DFT results

Crystal, System, Functional, Remark, Result
α-quartz SiO2(0001) with 9.7 geminal silanols per nm², "surface Si atom (bonded to 3 O, and to S of the adsorbate; 1.0 Å below the adsorbate-free surface's top heavy atom) beside reacted atomic S (turned into HOS (with OH from the slab, on Si)), coverage 0.70 per nm²", r2SCAN+rVV10, other products may be lower, minimum bond distance r_min(Si–O) 1.62 Å; maximum Si–O bond length 1.63 Å; length of the Si-S bond to the adsorbed species 2.12 Å
structurally distorted (100)-oriented cubic TaN with a bare surface, "Si atom (bonded to 4 O, and to N of the surface) of intact adsorbed Si(OEt)4, coverage 0.65 per nm²", r2SCAN+rVV10, "the thin slab distorts; the surface is metastable, as it has a lower form", minimum bond distance r_min(Si–O) 1.65 Å; maximum Si–O bond length 1.85 Å; adsorbate–surface Si–N bond length 1.74 Å; height z (z = 0 at the top heavy atom of the adsorbate-free surface) 1.8 Å